Compound; Symmetry; System; Method; Remark; Result
otherwise H-terminated Si(110); -; band of the bend of SiH bonded to three Si (4 modes per cell) at the reacting site before the step SiH3* → SiH* + H2(g) (at two bonded surface atoms (Ge-SiH3 and Ge-H)), 1.3 nm² cell; r2SCAN+rVV10; -; "harmonic vibrational frequency (intensity-weighted average) 629 1/cm; harmonic frequency with H replaced by D 470 1/cm"
amorphous phase of In-Ga-Zn-O with 1:3:6 cation stoichiometry; -; "O atom (bonded to 1 In, 1 Ga and 2 Zn; 2.63 Å from the defect) at an O vacancy holding one H (charge +1; as H on metal; the missing O was bonded to 1 Ga and 3 Zn; nearest metals Ga at 1.7 Å, Zn at 2.1 Å, Zn at 2.4 Å, Zn at 2.8 Å and Zn at 3.3 Å)"; r2SCAN meta-GGA; "such values missed their lab check; a learned potential made the glass"; "nuclear quadrupole coupling constant C_Q of ¹⁷O -2.64 MHz; electric field gradient asymmetry parameter 0.70"
zinc-blende GaP; F-43m; Mg on Ga's site, charge -1, no free-carrier scattering, 1e20 defects/cm³, 300 K, relaxation-time approximation; HSE06 (partly with r2SCAN force constants) + T-matrix and Boltzmann transport; "the same calculation in r2SCAN missed its lab check on dopants that give free carriers; the defect's scattering is probably a little low"; "frequency below which phonons carry 50% of the heat 1.8 THz; phonon MFP at 50% thermal conductivity accumulation 620 nm"
3-layer WSe2 with AbA BcB AbA stacking; -; sites lettered from the bottom, anions in capitals; r2SCAN+rVV10; not checked against measurements; "Ev(Γ) vs. top-surface vacuum level -5.096 eV; VBM weight on layer 1 from the bottom 20 %; VBM weight on layer 2 from the bottom 60 %; VBM weight on layer 3 from the bottom 20 %; vacuum-aligned CBM at fractional position 0.53 along Γ→K (top-side vacuum reference) -3.722 eV; layer 1 contribution to the CBM (layers counted from the bottom) 29 %"
the second transition state in the aqueous oxidation of the Si-Si bond of SiH(OSiH3)(SiH3)-SiH3 (a cluster model of silicon's native oxide) by HO2⁻; -; "3 further explicit waters, etchant at 1 mol/L, multistep oxidation; at this point: Si-O forms, Si-Si breaks, O-O breaks and H transfer"; B3LYP-D4/C-PCM; -; "Si-Si bond distance (bond to the leaving group) 2.482 angstrom; imaginary-mode frequency νi (magnitude) 301 1/cm"
α-Al2O3; R-3c; Cl on O's site next to Ge on Al's site, charge 0, atom: Al with 5 O at 1.79 to 2.01 Å and 1 Cl at 2.13 Å, 2.1 Å from the defect; r2SCAN meta-GGA; -; "Al Bader charge q (ground state) 2.50 e; Bader charge difference Δq of Al (defective minus pristine crystal) -0.02 e"
reaction Ir(Me-amd)(CO)2(g) + 1/4 O2(g) → Ir(s) + CH3NC(CH3)NCH2(g) + 2 CO(g) + 1/2 H2O(g); -; Me-amd: N,N'-dimethylacetamidinate; r2SCAN+rVV10//rev-vdW-DF2; this method missed its lab check, putting depositions too far uphill; "E_elec(products) − E_elec(reactants) 1.48 eV; free energy change of the reaction at 200 °C, 1 bar of each gas -0.22 eV; free energy change of the reaction at 300 °C, 1 bar of each gas -0.54 eV; free energy change of the reaction at 400 °C, 1 bar of each gas -0.85 eV"
α-quartz SiO2; P3221; Zr on Si's site next to interstitial O, charge -2, atom: Zr with 5 O at 1.96 to 2.04 Å, part of the defect; r2SCAN ΔSCF; such values missed their lab check, which had only other elements; "Zr 3d core-level binding energy shift relative to substitutional Zr on the Si site in charge state 0 -2.43 eV; Zr 3d BE shift due to initial-state effects, relative to the Zr-on-Si defect at q = 0 -2.36 eV; final-state screening term in ΔEB(Zr 3d) relative to Zr_Si(q = 0) -0.07 eV"
amorphous Si3N4 with 4.3 NH2 and 4.3 NH per nm²; -; "reaction ethanedithiol → C2H5S2* + H* (by S-H scission, opening one of the surface's Si-N bonds; ethanedithiol = 1,2-ethanedithiol), 1.16 nm² cell, gas at 10 Pa"; transition-state theory on r2SCAN+rVV10; "this method missed its lab check on sticking probabilities; a lower path may exist; its edge-sharing tetrahedra may be unusually reactive; one patch of a glass that a learned potential made; the slab has a lower form; with estimated vibrations"; "log10 of the pre-exponential factor for the reaction from the adsorbed state in s⁻¹ at 250 °C 11.0; log10 of the first-order rate constant for reaction of the adsorbed species, in s⁻¹, at 250 °C 5.6"
gas-phase dissociation GeH2(SMe2) → GeH(SMe2) + H; -; -; PBE0-D3(BJ)//ωB97X-D3(BJ); not checked against measurements; D_0 2.85 eV
Si–Si bond cleavage by water in the Si cluster model SiH(SiH3)2-SiH3 in the aqueous phase; -; 3 further explicit waters, in pure water, direct path with no adduct; ωB97M-V/SMD//B3LYP-D4; "this method missed its lab check; in ωB97M-V/SMD it lies below a neighboring minimum, so is no barrier from that side"; Gibbs free energy change from the isolated reactants to the second transition state (involving 2 H transfers) at 25 °C 129.6 kJ mol⁻¹
fluorite calcium fluoride; -; substitutional W impurity at the Ca site; DD-RSH-CAM; "a further charge may be stable; the carriers may be the host's own; a charge may not be stable"; most positive stable charge 4 e